{"formula": "α-cristobalite SiO2(101) with 4.9 single silanols per nm²", "case": "gain peak (mostly the symmetric C-H stretch of CH3 bonded to Si) in the infrared difference spectrum (after less before, reacting groups only, field normal to the surface, 20 cm-1 line width) of the step Hf-O-H* + SiMe3(NMe2) → Hf-O-SiMe3* + HNMe2 (earlier: HfCl4 binds at O-H and loses Cl as HCl, then H2O replaces the grafted group's Cl with OH, releasing HCl (three times)), 1.6 nm² cell", "xc": "r2SCAN+rVV10", "remark": "not checked against measurements; the product may have lower forms", "height-matched single-line IR intensity gained per simulation cell [km/mol]": 4.3}
{"formula": "otherwise hydrogen-terminated Si(110) surface", "case": "gain peak (mostly the Si-H stretch of SiH bonded to three Si) in the infrared difference spectrum (after less before, reacting groups only, field normal to the surface, 20 cm-1 line width) of the step SnCl4(g) → SnCl3* + Cl* (at two bonded surface atoms (bare Si and bare Si)), 1.3 nm² supercell", "xc": "r2SCAN+rVV10", "remark": "not checked against measurements; the product may have lower forms", "height-matched single-line IR intensity gained per simulation cell [km/mol]": 10}
{"formula": "Ir(111) with no preadsorbed species", "case": "gain peak (mostly the antisymmetric C-H stretch of CH3 bonded to Pt) in the infrared difference spectrum (after less before, reacting groups only, field normal to the surface, 20 cm-1 line width) of the step Pt(MeCp)Me3 → C9H15Pt* + H* (Pt(MeCp)Me3 dissociates at a C-H bond of the ring's methyl), 1.0 nm² supercell", "xc": "r2SCAN+rVV10", "remark": "not checked against measurements; the product may have lower forms", "height-matched single-line IR intensity gained per simulation cell [km/mol]": 26}
{"formula": "Ge(100)-(2×1):H with one H bonded to each Ge of every dimer", "case": "gain peak (mostly the N-C stretch of CH2 bonded to C and N; the lower in wavenumber of 2 such) in the infrared difference spectrum (after less before, reacting groups only, field normal to the surface, 20 cm-1 line width) of the step Ge-H* + Hf(NEtMe)4 → Ge-Hf(NEtMe)3* + HNEtMe, 1.3 nm² supercell", "xc": "r2SCAN+rVV10", "remark": "not checked against measurements; the product may have lower forms", "height-matched single-line IR intensity gained per simulation cell [km/mol]": 14}
{"formula": "Ru(0001) with no preadsorbed species", "case": "gain peak (mostly the C-O stretch of CO bonded to Ru) in the infrared difference spectrum (after less before, reacting groups only, field normal to the surface, 20 cm-1 line width) of the step W(CO)5* → W(CO)4* + CO* (earlier: W(CO)6 dissociates at its bond to CO), 1.0 nm² supercell", "xc": "r2SCAN+rVV10", "remark": "not checked against measurements; the product may have lower forms", "height-matched single-line IR intensity gained per simulation cell [km/mol]": 1.1}